Al(C2H5)F2 surface species on a NiAl(100) slab with aluminum termination by RPBE//rev-vdW-DF2 (remark: the same calculation in rev-vdW-DF2 missed its lab check) => E_ads (negative if bound) -1.83 eV, formation energy taking Al(s), CH4(g), HF(g) and H2(g) as the reference states -2.77 eV
reaction Ru(Me-amd)2(CO)2* → Ru(Me-amd)(CO)2* + Me-amd* on Ru(10-15) precovered with 10.6 B per nm², 1.69 nm² cell, Me-amd: N,N'-dimethylacetamidinate by harmonic transition-state theory on optB88-vdW//rev-vdW-DF2 (remark: the same calculation in rev-vdW-DF2 missed its lab check on clean surfaces' barriers; the surface itself rearranges; the search may have missed a lower arrangement of the layer; only an estimate, as no saddle converged; may be too fast, as any rise to the separated fragments isn't counted) => log10 of the probability of reaction per surface impingement from the gas at 300 °C 0.0
a free-standing (10-10) film of 12 cation layers cut from α (corundum, R-3c) Al2O3, indexed on a 4.8 × 4.8 × 13.0 Å cell, with 2 × (O replaced by 2 Cl) on each face per 62 Å² cell by r2SCAN+rVV10 (remark: not checked against measurements) => ECN of cation layer 1 from each surface, averaged over the two sides 4.2, ECN of cation layer 2 from each surface, averaged over the two sides 5.4, ECN of cation layer 3 from each surface, averaged over the two sides 5.6, ECN of cation layer 4 from each surface, averaged over the two sides 5.8, ECN of cation layer 5 from each surface, averaged over the two sides 5.8, ECN of cation layer 6 from each surface, averaged over the two sides 5.8
rutile (TiO2), Mn_Ti defect, net spin moment: 4 μB for charge -1, 5 μB for charge -2 by DD-r2SCAN (remark: depends on the cell's size; such values missed their lab check) => relaxation energy in charge state -1, from the equilibrium geometry of charge state -2 1.22 eV, Huang–Rhys factor in charge state -1, starting from the geometry of charge state -2 26, effective vibrational energy ħΩ of the charge -1 state along the -1/-2 configuration coordinate 42 meV, effective vibrational energy ħΩ of the charge -2 state along the -1/-2 configuration coordinate 38 meV
diamond cubic Si [Fd-3m], N on Si's site next to S on Si's site, net spin 0 μB at charge +1 and 1 μB at charge 0 by HISS (remark: depends on the cell's size; this method missed its lab check) => donor level (+1/0) above E_v 1.36 eV, donor level (+1/0) below E_c 0.06 eV
the second transition state in the aqueous cleavage of the Si-N bond of Si(OSi(OH)3)(OH)2-NHSiH3 (a cluster model of nitride with silica on it) by HO2⁻ (keeping its O-O bond), 3 further explicit waters, etchant at 1 mol/L, associative path; at this point: H transfer by B3LYP-D4/C-PCM => r(Si–N_leaving) 1.891 Å, magnitude of the imaginary frequency ν‡ 935 cm⁻¹
glassy InGaZnO4, reaction Ga-O + CH3OH → Ga-OCH3 + H-O of one molecule with one Ga-O bond, typical 1.86 Å bond, attacked Ga [5 O], leaving O [2 Ga, 1 In, 1 Zn, 91°, 100° and 158° to the bond] by r2SCAN on r2SCAN+rVV10 geometries (remark: not checked against measurements; a learned potential made the glass; other bonds change too; the search is unsure in glasses with a metal; includes a lasting rearrangement of the glass) => E(pre-reaction complex) − E(empty glass) − E(free molecule) 2.50 eV
reaction AlH2(dmap)* → AlH(dmap)* + H* on Al/Cu-terminated θ-CuAl2(101), dmap: 1-dimethylamino-2-propoxide by RPBE//rev-vdW-DF2 (remark: this method puts whole depositions too far uphill; a bond is so stretched that an adsorbate may be little more than its pieces) => ΔE_rxn (species adsorbed separately) -0.38 eV